| Crystal | Symmetry | Theory | Remark | Result |
|---|---|---|---|---|
| triclinic RaSr₂(O₂)₃ | P1̄, triclinic | DFT (r2SCAN) | - | hole self-trapping energy 1.21 eV; depth of the self-trapped hole's level 2.59 eV |
| monoclinic InSeS | P2₁/c, monoclinic | r²SCAN+rVV10 | no self-trapped carrier was found | hole self-trapping energy 0.00 eV |
| cubic TlSrHfSbO₆ | F4̄3m, cubic | DFT (r2SCAN) | - | hole self-trapping energy 0.34 eV; depth of the self-trapped hole's level 1.08 eV |
| monoclinic La₂O₂(O₂) | C2/m, monoclinic | DFT (r2SCAN) | - | hole self-trapping energy 0.97 eV; depth of the self-trapped hole's level 2.12 eV; depth of the level of a hole self-trapped on O 2.12 eV |